DFT results

When Na₂La₂ZnO₅ in P3m1 is calculated with HSE06, the E_form is -2.39 eV atom⁻¹.